Computed values

- CdIn4As4O (R3m): MACE-MPA-0 (machine-learned potential) (remark: without LO-TO splitting) highest Γ-point phonon frequency 477 cm⁻¹
- Ca2PbCl6 (P-3m1): DFT-PBE (remark: without LO-TO splitting) highest Γ-point phonon frequency 230 cm⁻¹
- hcp Ru (P63/mmc), +1.5% biaxial strain in the (0001) plane: EAM (force field) (remark: without LO-TO splitting) highest Γ-point phonon frequency 339 cm⁻¹
- ZrNbSi2 (Pmc21): PET-OMAD-S (machine-learned potential) (remark: without LO-TO splitting) highest Γ-point phonon frequency 419 cm⁻¹